Simulation summary

1. W-site Rh in amorphous Ru46W28N26, average over sites: RPBE on r2SCAN geometries (remark: not checked against measurements; a learned potential made the glass; some hops differ from the host atom's; only 2 sites gave a value; sites were chosen for an easy hop of the host's atom) solute–vacancy binding energy for an adjacent W vacancy (positive = attraction) -0.14 eV, Ea(vacancy hop) − Ea(W self-hop), from barrier difference minus vacancy binding -0.27 eV
2. Cu on W's site in amorphous WN, mean over sites: RPBE on r2SCAN geometries (remark: not checked against measurements; a learned potential made the glass; some hops differ from the host atom's; only 2 sites gave a value; sites were chosen for an easy hop of the host's atom) solute–vacancy binding energy for an adjacent W vacancy (positive = attraction) -0.13 eV
3. W-site Rh in amorphous Ta40W35Si25, average over sites: r²SCAN (remark: not checked against measurements; a learned potential made the glass; only 2 sites gave a value; sites were chosen for an easy hop of the host's atom) solute–vacancy binding energy for an adjacent W vacancy (positive = attraction) 0.23 eV, hopping barrier to a neighbouring vacant W site 1.22 eV, Ea(vacancy hop) − Ea(W self-hop), from barrier difference minus vacancy binding -0.57 eV
4. W-site Cu in amorphous W4N, average over sites: r²SCAN (remark: not checked against measurements; a learned potential made the glass; sites were chosen for an easy hop of the host's atom) solute–vacancy binding energy for an adjacent W vacancy (positive = attraction) 0.06 eV, hopping barrier to a neighbouring vacant W site 0.41 eV, Ea(vacancy hop) − Ea(W self-hop), from barrier difference minus vacancy binding -0.46 eV